Substitutional indium on the silicon site (4-fold site) in cubic Co₃Si₇ (Im-3m) (on 1 of 28 sublattice sites) was studied in HSE06, where its computed largest gap near EF equals 0.363 eV and its computed electronic gap between occupied and empty levels equals 0.000 eV.